## reaction Al(hfac)(CH3)2* → Al(CH3)2* + hfac* on Al-terminated θ-CuAl2(001), hfac: hexafluoroacetylacetonate
harmonic transition-state theory on rev-vdW-DF2 results
remark: this method missed its lab check on barriers
log10 of the forward rate constant in s⁻¹ (200 °C): 5.2
log10 of the forward rate constant in s⁻¹ (300 °C): 6.6
log10 of the forward rate constant in s⁻¹ (400 °C): 7.5
log10 of the reaction probability per collision from the gas (300 °C): 0.0

## gas-phase reaction Zr(SiH3)Cl3 → Zr(SiH3)Cl2 + Cl
a collision-limit estimate on CCSD(T)//PBE0-D3(BJ) results
remark: not checked against measurements
log10 of an upper bound on the high-pressure rate constant in s⁻¹ (200 °C): -36.8
log10 of an upper bound on the high-pressure rate constant in s⁻¹ (300 °C): -27.3
log10 of an upper bound on the high-pressure rate constant in s⁻¹ (400 °C): -20.6

## amorphous HfO<sub>2</sub> with 6.7×10¹⁴ OH/cm², reaction O-H* + HfCl4 → O-HfCl3* + HCl at a full inhibitor layer of hexanethiol (bound by HexSH + OH* → C6H13S* + H2O; 4.2 per nm²), less one molecule per cell,, simulation cell cross-section 1.19 nm²
r2SCAN+rVV10 results
remark: not checked against measurements; one patch of a glass that a learned potential made
reaction energy (from the separated reactants to the adsorbed products): -1.31 eV

## Ir [Fm-3m], free-standing 1.78 nm thick (111) film, 8 atomic layers, with 7.8 F atoms/nm² adsorbed in an ordered layer on the top face, 300 K, current along [1-21]
r²SCAN results
remark: not checked against measurements
ballistic conductance per width: 33.9 G₀/nm
ballistic conductance per cross-sectional area: 1.47 ×10¹⁵ S/m²
ratio to the bulk's ballistic conductance per area: 0.742
ratio to the bulk's conductivity (at the same constant relaxation time): 0.578
ratio to the clean film's ballistic conductance (along the same crystal direction): 0.877

## one F atom replacing one O atom in amorphous In-Ga-Zn oxide (In:Ga:Zn atomic ratio 2:1:2), E<sub>F</sub> at the CBM, chemical potentials referenced to ½F<sub>2</sub> and ½O<sub>2</sub>
DD-PBE0 results
remark: a learned potential made the glass; not checked against measurements; some sites trap no further electrons
standard deviation over sites of the formation energy (charge +1): 0.34 eV

## beta-silicon nitride, vanadium-on-silicon substitution, defect density 1e20 cm-3, -1 charge state, 2 unpaired spins, electron-phonon scattering not included
r2SCAN + T-matrix and Boltzmann transport results
remark: this method missed its lab check on dopants that give free carriers; the defect's scattering is probably a little low; leaves out scattering by the defect's spin or reorientation; this method makes the pure crystal's conductivity far too high
mean phonon-defect scattering rate from the force-constant change alone (2 THz): 0.89 ns⁻¹
mean phonon-defect scattering rate from the force-constant change alone (3 THz): 13 ns⁻¹
mean phonon-defect scattering rate from the force-constant change alone (4 THz): 22 ns⁻¹
mean phonon-defect scattering rate from the force-constant change alone (6 THz): 170 ns⁻¹
mean phonon-defect scattering rate from the force-constant change alone (8 THz): 160 ns⁻¹
mean phonon-defect scattering rate from the force-constant change alone (12 THz): 110 ns⁻¹

## bare anatase TiO2(101), ordered monolayer of the phosphonic acid C4H11O3P (R-PO(OH)2 → RPO3H* + H*, R = butyl, H* on a surface anion)
r2SCAN+rVV10 on rev-vdW-DF2 geometries results
remark: not checked against measurements; a small difference, which magnifies errors; at one density or more, protons moved, so the layer isn't quite the equation's product
reaction energy per added molecule (on going from 3.45 to 5.17 per nm², negative if favourable): -1.7 eV

## RuAl [Pm-3m], H migration by the interstitial mechanism, at the highest saddle for diffusion in three dimensions, H next to 3 Ru and 2 Al
r²SCAN results
vibrational energy ħω of H in the fixed host (lower of two modes across the path): 168 meV
vibrational energy ħω of H in the fixed host (higher of two modes across the path): 203 meV

## gas-phase reaction Ti(NEtMe)4 + H2O → Ti(NEtMe)3(OH) + HNEtMe
r2SCAN-D4//PBE0-D3(BJ) results
remark: not checked against measurements; the barrier from the reactants' complex may be much higher
activation enthalpy at 298 K (one step, from separated reactants): -4.7 kJ/mol

## bare Rh(111), C atom (bonded to O and Co, and to Rh of the surface; one of 2 alike) of intact adsorbed CoCp(CO)2, coverage 1.01 per nm²
r2SCAN ΔSCF on r2SCAN+rVV10 geometries results
remark: its lab check passed, but had no case like this; at best metastable, as a reacted form is lower
core-level C 1s binding energy (from the Fermi level, calibrated to one measured line): 285.61 eV

## 4H-silicon carbide, complex formed by an oxygen-on-carbon substitution and fluorine in an interstitial position, most favourable atomic arrangement for each defect charge
HSE06 results
remark: not checked against measurements
change in formation energy at a hydrostatic volume change of -1.5% (charge 0): 234 meV
change in formation energy at a hydrostatic volume change of +1.5% (charge 0): -232 meV
change in formation energy at -2% biaxial strain in the (001) plane (charge 0): 415 meV
change in formation energy at +2% biaxial strain in the (001) plane (charge 0): -501 meV
change in formation energy at -1% strain under uniaxial stress along [100] in the most favourable orientation (charge 0): 12 meV
change in formation energy at +1% strain under uniaxial stress along [100] in the most favourable orientation (charge 0): -135 meV

## the gas-phase dissociative ionization e⁻ + MoPhCl5 → MoPhCl4⁺ (rearranged) + Cl + 2 e⁻
B2GP-PLYP-D3(BJ)//ωB97X-D3(BJ) results
remark: not checked against measurements
thermochemical threshold energy at 0 K: 9.26 eV